formula, functional, remark, result
the reaction MoHCp(CO)* → MoH(Cp)* + CO* on Mo(110), optB88-vdW//rev-vdW-DF2, "the same calculation in rev-vdW-DF2 missed its lab check; only an estimate, as no saddle converged; further bonds break past the saddle", activation barrier relative to the adsorbed reactant 0.91 eV
CH₂CO* fragmentation step giving CH₂* + CO* on an Ru(101̄1) slab, optB88-vdW//rev-vdW-DF2, the same calculation in rev-vdW-DF2 missed its lab check; the saddle is mainly another motion than the bond's breaking, activation barrier relative to the adsorbed reactant 0.94 eV; energy of the activated complex relative to the reactant in the gas phase -1.55 eV